DFT results

Calculations on Sc7Zr2 [P-31m] with DFT (r2SCAN) yield an intraband plasma frequency of 2.02 eV, a vF,rms of 1.81 ×10⁵ m/s, a product of electrical resistivity ρ and carrier mean free path λ of 23.5 ×10⁻¹⁶ Ω m², a plasma frequency along the direction where it is lowest of 1.78 eV, a maximum plasma energy ħω_p of 2.13 eV and a resistivity–mean free path product along the best axis of 21.7 ×10⁻¹⁶ Ω m².
Calculations on Ni3Cu2Al [P-3m1] with DFT (r2SCAN) yield a N(EF) of 0.59 per eV per atom.
Calculations on La6BiP2Se3 [C2/m, no. 12] with r2SCAN+rVV10 yield a reflectivity (450 nm) of 28 %, a reflectivity (550 nm) of 27 %, a reflectivity (633 nm) of 21 % and a reflectivity (650 nm) of 20 %.
Calculations on TiTaNbMo [Imm2, no. 44] with DFT (r2SCAN) yield a Nb–Mo nearest-neighbor distance of 2.67 angstrom, a Ti–Mo nearest-neighbor distance of 2.71 angstrom and a Ta–Mo nearest-neighbor distance of 2.82 angstrom.